At the rev-vdW-DF2//r²SCAN+rVV10 level, the etch step (*Ge)2GeF2 + Br2(g) → (*Ge)GeBrF2 + *GeBr (Br2 breaking the Ge-Ge back bond; once the site has reacted with 1 F2) on Ge(111), with one F on each top Ge atom (1.25 nm² cell) (remark: not checked against measurements; an adsorbed atom starts beneath the surface; other bonds change too) shows a reaction energy relative to the separated reactants, at the most favorable site found of -0.84 eV.
According to rev-vdW-DF2, the surface step CHOH* → CH* + OH* on aluminum/copper-terminated η2-CuAl(001), cell axes b < c < a (remark: not checked against measurements) has a reaction energy at infinite separation of the adsorbed species of -1.46 eV.
According to r²SCAN+rVV10, the reaction Si-CH3 + H2S → Si-SH + CH4 of one molecule with one Si-CH3 bond in Si22C22O33H66 model of organosilicate glass (SiCOH) with a methyl-to-silicon ratio of 1 (lowest found in a search over such bonds) (remark: this method missed its lab check on reaction energies; the glass is a bond-switching model) has an overall reaction energy from the separated molecule and glass to the reacted glass and gaseous by-product (negative if exothermic) of -0.81 eV.
According to rev-vdW-DF2, the decomposition of surface-bound Si3H8 to surface-bound SiH3SiH2SiH2 and H on Si-terminated PtSi(011) (b < a < c) bearing an Si precoverage of 15.8 per nm² (1.58 nm² cell) (remark: not checked against measurements; the surface itself rearranges; the layer rearranges into a lower form than its reference; an adsorbed state may be short-lived; the search may have missed a lower arrangement of the layer) has a reaction energy at infinite separation of the adsorbed species of -1.36 eV.
According to rev-vdW-DF2, cyclo[CH2CH2CH2CH2CH2CH2]* splitting into cyclo[CH2CH2CH2CH2CH2CH]* and H* on Si-terminated C49-TiSi2 (021) (lattice axes a < c < b) (remark: not checked against measurements) has a reaction energy at infinite separation of the adsorbed species of -0.44 eV.
At the HSE06-D3(BJ)//r²SCAN+rVV10 level, the ligand transfer F* + SiCl4 → Cl* + SiFCl3, which hands Cl to a top Ga atom (originally bonded to 3 N and 3 F) on GaN(0001), with three F for every four top Ga atoms (1.40 nm² cell) (remark: not checked against measurements; other bonds change too; the polar slab has an unscreened field) shows an overall reaction energy, separated reactants to separated products of -0.82 eV, an energy change from the separated reactants to the products as adsorbed, desorption not included of -1.80 eV and a desorption energy of the product molecule of 0.98 eV.
At the rev-vdW-DF2//r²SCAN+rVV10 level, the reaction O-H* + O-TaCl4* → (O)2TaCl3* + HCl (later ligand exchange; following O-H* + TaCl5 → O-TaCl4* + HCl; the grafted Ta is bonded to one O and two OH of the surface) on hydroxylated α-Al2O3(0001), with 15.3 bridging OH per nm² (1.37 nm² cell) (remark: not checked against measurements) shows a ΔE_rxn (separated products) of 0.69 eV, an energy of reaction to the separated products, best of the sites examined of 0.49 eV, a surface reaction energy excluding product desorption of 0.29 eV and a desorption energy E_des (gaseous product) of 0.40 eV.
According to rev-vdW-DF2//r²SCAN+rVV10, the etch step *RuF4 + *F → RuF5(g) (the Ru is an adatom, and takes F from the terrace) on (10-10) surface of ruthenium carrying 4.4 F per nm² on the terrace (0.92 nm² cell) (remark: not checked against measurements; a structure isn't fully relaxed; its electronic state is in doubt; other bonds change too; r2SCAN+rVV10's magnetism here may be an artefact; the open-shell product is less sure) has a reaction energy including product desorption of 5.51 eV, a desorption energy of the product molecule of 5.36 eV and a desorption energy of the gaseous product relative to its most stable adsorbed state found of 5.07 eV.